Calculated properties

HSE06 predicts that the ScW (0 0 1) surface (space group P4/nmm) (film thickness 15.0 Å) (remark: doubtful: it includes the strain energy of another functional's geometry) has a surface energy σ of 0.8 J m-2. r2SCAN predicts that Pb2CdSeTe2 (space group Imm2) has an enthalpy of formation of -0.5 eV atom⁻¹. PET-OMat-S (machine-learned potential) gives the (001) surface of Ce2Ni2Sn (space group Immm) (7.7 Å film) a surface energy σ of 0.9 J m-2. rVV10 gives a neutral vacant S site (Va(S)) (site 1 of 2) in VS2N3Br2 (space group P-1) (calculated in a cell of 32 atoms) (remark: doubtful) a calculated max. energy gap near EF of 0.286 eV. vdW-DF-cx gives Cd3ZnTe2Se2 (space group C2) a calculated band-gap energy of 0.7 eV. HSE06 gives the LuCuO3 (1 0 0) surface (space group Pnma) (film thickness 6.1 Å) a calculated Eg (direct) of 1.890 eV. N12 gives the Hf2Rh2In (1 0 0) surface (space group P4/mbm) (film thickness 11.3 Å) (remark: doubtful) an electronic density of states near the Fermi level (within about 0.2 eV) of 0.542 states/eV per atom. LDA gives a 2D form of SnGeSb4Te8 (space group C2/m) (1-layer-thick film) an E_vac − E_CBM of 4.2 eV. r2SCAN gives W4Te3Se9 (space group P1) an electronic density of states near the Fermi level (within about 0.4 eV) of 0.387 states/eV per atom. HISS gives the (110) surface of Lu2Zr2O7 (space group C2/m) (10.9 Å film) a calculated band-gap energy of 5.7 eV. r2SCAN predicts that substitutional Nb on the Ge site (NbGe) (site 2 of 2) in α-germanium(IV) nitride (1 out of 12) (remark: doubtful) has a maximum local spin moment of 0.469 μ_B. HLE17 predicts that Na2Ta2SeS3 (space group P3m1) has an effective mass of electrons of 0.64 mₑ. HISS predicts that the Nb4W5 (1 0 0) surface (space group I4/mmm) (film thickness 19.2 Å) has an electronic density of states near the Fermi level (within about 0.2 eV) of 0.523 states/eV per atom. MS0 predicts that substitutional Ti on the Au site (TiAu) in NbAu2 (space group P6/mmm) (1 out of 18) has an electronic density of states near the Fermi level (within about 0.4 eV) of 0.496 states/eV per atom, a spin polarization around the Fermi energy of 10.18 % and a maximum local spin moment of 0.740 μ_B. HSE06 predicts that BaCaCoNaN (space group Imma) has an enthalpy of formation of 0.1 eV atom⁻¹. r2SCAN+SOC gives Pt substituting for Ir in IrSb (space group P63/mmc) (1 in 24) an electronic density of states near the Fermi level (within about 0.4 eV) of 0.477 states/eV per atom. r2SCAN predicts that the SrLa2Ag (1 1 0) surface (space group P4mm) (film thickness 10.6 Å) has an E_vac − EF of 2.7 eV. PBEsol gives ZrFePd4 (space group F-43m) an electronic density of states near the Fermi level (within about 0.4 eV) of 1.029 states/eV per atom, a spin polarization around the Fermi energy of -58.49 % and a maximum local spin moment of 3.055 μ_B. r2SCAN gives substitutional Si on the Al site (SiAl) in Cr3Si-type Mo3Al (1 out of 8) an energy of substitution of -0.3 eV. r2SCAN+SOC predicts that a 2D form of PtTa2S4Se2 (space group C2/m) (1-layer-thick film) has an electronic density of states near the Fermi level (within about 0.2 eV) of 0.150 states/eV per atom. PBEsol gives the (010) surface of In3Al2P5 (space group C2/m) (3.7 Å film) a surface energy σ of 0.6 J m-2. HSE06 gives the SrPtCuAl5 (0 1 0) surface (space group Imm2) (film thickness 10.9 Å) an E_vac − EF of 3.9 eV. PBEsol gives the NiSi2P3 (1 0 0) surface (space group Imm2) (film thickness 3.5 Å) a surface energy σ of 0.9 J m-2. HISS gives Rb2PdH4 (space group I4/mmm) a C44 of 6.08 GPa, a Poisson's ratio (Voigt–Reuss–Hill average) of 0.294, a polycrystalline longitudinal sound velocity of 2.731 km/s, an aggregate shear-wave velocity VS of 1.476 km/s and a Debye temperature (elastic) of 176.7 K. MACE-MPA-0 (machine-learned potential) predicts that the Y3PtAl3Ge2 (10-10) surface (space group P-62m) (film thickness 12.0 Å) has a surface energy σ of 1.1 J m-2. PET-MAD-S 1.6 (machine-learned potential) gives Mo4Rh5Zn (space group P4/mmm) a polycrystalline shear modulus in the Voigt-Reuss-Hill approximation of 103.0 GPa, a VRH Young's modulus of 267.4 GPa, a C11 of 387.0 GPa, a C12 of 96.76 GPa, a C13 of 176.0 GPa and a C33 of 308.9 GPa. MACE-MPA-0 (machine-learned potential) predicts that Hf2NiAsP (space group P63/mmc) has a C44 of 104.1 GPa, a Poisson's ratio (Voigt–Reuss–Hill average) of 0.306, a polycrystalline longitudinal sound velocity of 4.865 km/s, an aggregate shear-wave velocity VS of 2.571 km/s and a Debye temperature (elastic) of 335.9 K. PBEsol gives a (101) film of HfPt2 (about 13 Å thick ({301} on the underlying tetragonal axes), with Ni for the outermost Pt) a mean NN distance of 2.642 Å, a thickness between the outermost atoms of 10.73 Å and a distance from a substituted site to the nearest host atom in the film of 2.518 Å. optB88-vdW predicts that a thin (11-20)-oriented layer of Co2Ni7 (parent-cubic {211} orientation, thickness of about 8 Å, with replacement of the outermost nickel by copper) has a calculated band-gap energy of 0.0 eV. r2SCAN-L predicts that substitutional Lu on the Zr site (LuZr) (6-fold site) in hexagonal zirconium monoxide (space group P-62m) (1 out of 18) has an electronic density of states near the Fermi level (within about 0.4 eV) of 0.134 states/eV per atom. r2SCAN predicts that a neutral vacant Se site (VSe) in a sheet of HfSeHBr (calculated in a cell of 36 atoms) (remark: doubtful) has an ionization potential of 5.2 eV. r2SCAN gives a neutral H interstitial in Cu2Ni3Ge2 (space group R-3m) (28-atom cell) a largest displacement of a host atom of 0.219 Å.